Calculated properties

rMS-RPBEl run on RhInO4 in P21/c (remark: doubtful: it includes the strain energy of another functional's geometry) finished: formation energy = -0.76 eV atom⁻¹
optB86b-vdW run on Be2Ge2P3As in C2 finished: formation energy = -0.27 eV atom⁻¹
r2SCAN run on Mg6La4CdAg in Fmm2 finished: formation energy = -0.17 eV atom⁻¹
PET-MAD-S 1.6+D3(BJ) (machine-learned potential) run on Cs2NaGaH6 in Fm-3m finished: formation energy = -0.21 eV atom⁻¹